{"compound": "C4H8AsOPS2", "space_group": "P-1", "method": "r²SCAN+rVV10", "enthalpy of formation [eV atom⁻¹]": -0.28}
{"compound": "RbZnSbBr6", "space_group": "P312", "method": "r²SCAN+rVV10", "average QTAIM atomic volume of Rb [Å^3]": 29.5, "average QTAIM atomic volume of Zn [Å^3]": 11.5, "average QTAIM atomic volume of Sb [Å^3]": 20.5, "average QTAIM atomic volume of Br [Å^3]": 39.6}
{"compound": "Mg5Pd2AuIn2", "space_group": "P4/mbm", "method": "r²SCAN", "lightness (L*)": 93, "a*": -1, "CIELAB b* (+ yellow, − blue)": 4, "CIELAB chroma C*": 5}
{"compound": "Rb3LiU3Se8", "space_group": "R-3m", "method": "r²SCAN+rVV10", "average volume per atom [Å3/atom]": 32.0}